Within HSE06 hybrid DFT, F substituting for O (site 1 of 3) in NaH3N2C2O3 (P21/m) (1 in 12) is found to have an a-axis length of 5.184 Å, a b-axis length of 6.585 Å, a cell parameter along the c axis of 7.299 Å, a d_avg (doped site to nearest atom) of 2.128 Å and a ΔV/V (per-atom volumes) of 3.384 %.
Rb-site Sr in RbNaMg₂P₂ (No. 99) (on 1 of 8 sublattice sites) was studied in r2SCAN meta-GGA, where its a-axis length equals 4.381 Å, its cell parameter along the c axis equals 7.697 Å, its mean dopant-site bond length (CN = 13) equals 3.562 Å and its ΔV/V (per-atom volumes) equals -2.280 %.
C-site As in Si₅C (No. 10) (on 1 of 4 sublattice sites) was studied in r2SCAN meta-GGA, where its a-axis length equals 6.297 Å, its b-axis length equals 3.729 Å, its cell parameter along the c axis equals 8.909 Å, its d_avg (doped site to nearest atom) equals 2.001 Å and its ΔV/V (per-atom volumes) equals 5.588 %.
Within r2SCAN meta-GGA, N-site C in In₄NP₃ (No. 38) (on 1 of 4 sublattice sites) is found to have an a-axis length of 3.985 Å, a b-axis length of 8.083 Å, a cell parameter along the c axis of 11.42 Å, a mean dopant-site bond length (CN = 4) of 2.251 Å and a ΔV/V (per-atom volumes) of 0.091 %.
Within r2SCAN meta-GGA, O-site N (site 2 of 7) in Li₂Ti₆O₁₃ (No. 12) (3.85% N-doped) is found to have an a-axis length of 15.36 Å, a b-axis length of 3.777 Å, a cell parameter along the c axis of 9.184 Å, a mean dopant-site bond length (CN = 4) of 2.120 Å and a ΔV/V (per-atom volumes) of 0.662 %.
Within r2SCAN meta-GGA, Sb-site Te in BaCuSb (No. 194) (on 1 of 8 sublattice sites) is found to have an a-axis length of 4.584 Å, a cell parameter along the c axis of 9.629 Å, a mean dopant-site bond length (CN = 3) of 2.753 Å and a ΔV/V (per-atom volumes) of 0.027 %.
V substituting for Ta in TaNb3C4 (Pm-3m) (1 in 4) was studied in DFT (PBEsol), where its a-axis length equals 4.431 Å, its mean dopant-site bond length (CN = 6) equals 2.186 Å and its ΔV/V (per-atom volumes) equals -1.032 %.
Fe6PtPd (P4/mmm) was studied in DFT (PBEsol), where its a-axis length equals 3.671 Å and its cell parameter along the c axis equals 7.356 Å.
Within r2SCAN meta-GGA, Nb substituting for Ru in B2 TiRu (Pm-3m) (1 in 16) is found to have an a-axis length of 3.076 Å, a mean dopant-site bond length (CN = 8) of 2.679 Å and a ΔV/V (per-atom volumes) of 0.888 %.
Within DFT (PBEsol), K₂SnF₆ (No. 164) is found to have an a-axis length of 5.880 Å, a cell parameter along the c axis of 4.644 Å, a theoretical density of 3.712 g cm⁻³, an average nearest-neighbor distance of 2.155 Å and an average distance between K and its 12 nearest neighbours of 2.929 Å.
Ag-site Co (4-fold site) in Ag₃PO₄ (No. 2) (on 1 of 12 sublattice sites) was studied in r2SCAN meta-GGA, where its a-axis length equals 4.725 Å, its b-axis length equals 5.713 Å, its cell parameter along the c axis equals 9.218 Å, its mean dopant-site bond length (CN = 4) equals 2.056 Å and its ΔV/V (per-atom volumes) equals -1.593 %.
La₂Ir₃RhGe₄ (No. 115) was studied in r2SCAN meta-GGA, where its a-axis length equals 4.299 Å and its cell parameter along the c axis equals 10.12 Å.